DFT results

With r²SCAN-L, we obtain for the V₂AlTiC₄ (010) surface (No. 12) (7.4 Å thick film) (remark: doubtful: it includes the strain energy of another functional's geometry) a surface energy per unit area of 3.1 J/m2.
With r²SCAN+rVV10, we obtain for a neutral Ga-on-Rh antisite (next to 4 Ga, 1 Ge and 8 Rh) in Rh5Ga2Ge (Pbam) (32-atom cell) an electronic density of states near the Fermi level (within about 0.4 eV) of 0.477 states/eV per atom.
Calculations on a (0001) film of NiBa₂F₆ (slab thickness of about 9 Å, indexed in the ordered cell, Ba atoms nearest the surface replaced with Sr) with rVV10 yield a net spin moment of 0.2 Bohr magnetons per atom.
Calculations on a Pt substitutional on Co in Al₂CoFe (No. 123) (1 in every 8 substituted) with GGA-PBEsol yield an electronic density of states near the Fermi level (within about 0.4 eV) of 0.755 states/eV per atom, a spin polarization around the Fermi energy of -30.11 %, a cell spin magnetic moment of 2.943 μB and a maximum site-projected spin moment of 0.438 μB.
Calculations on a Ni substitutional on Ir in Ir₄TaMg₃ (No. 123) (1 in every 16 substituted) with GGA-PBEsol yield a substitution energy E_sub of 0.6 eV.
Calculations on ordered Ba₁.₅Ca₀.₅CoNaN (No. 69) with r²SCAN yield a volume per atom of 24 Å³/atom.
Calculations on a Ba substitutional on K (next to 4 K, 3 Mg and 4 Sn) in ordered K₂Mg₀.₅Cd₀.₅Sn (No. 187) (1 in every 16 substituted) with r²SCAN (remark: doubtful) yield a substitution energy E_sub of -0.6 eV.
With HSE, we obtain for V2MoCr (Fm-3m) an electronic density of states near the Fermi level (within about 0.4 eV) of 0.782 states/eV per atom.
Calculations on the Al₂Ga₄Ca₃ (010) surface (No. 12) (8.8 Å thick film) with PBEsol+D3(BJ) yield an electronic density of states near the Fermi level (within about 0.2 eV) of 0.603 states/eV per atom.
Calculations on a (100) film of Zn₄PdPt (slab thickness of about 8 Å, indexed in the ordered cell, Zn atoms nearest the surface replaced with Ag) with GGA-PBEsol yield an electronic density of states near the Fermi level (within about 0.2 eV) of 0.302 states/eV per atom.
With HSE, we obtain for the AgAuMgSr (11-20) surface (No. 160) (7.0 Å thick film) a calculated band gap of 0.0 eV.
With HISS, we obtain for LaCoNiAs2 (I-4m2) an electronic density of states near the Fermi level (within about 0.2 eV) of 0.313 states/eV per atom, a spin polarization around the Fermi energy of -25.94 % and a maximum site-projected spin moment of 1.501 μB.
Calculations on a Ni substitutional on In in InTi₃S₆ (No. 148) (1 in every 4 substituted) with r²SCAN yield a substitution energy E_sub of 0.9 eV.
Calculations on a neutral Hf vacancy (site 2 of 5) in Al₃Hf₁₂Mg (No. 123) (32-site supercell) with r²SCAN+SOC yield an electronic density of states near the Fermi level (within about 0.4 eV) of 0.789 states/eV per atom.
Calculations on Y₂SrF₈ (No. 12) with r²SCAN yield a ΔEf of -4.4 eV/atom.
Calculations on SrCa2N2 (P-3m1) with DD-r²SCANH yield a calculated largest spacing between adjacent energy levels near the Fermi level of 3.198 eV and a calculated HOMO-LUMO gap of 3.198 eV.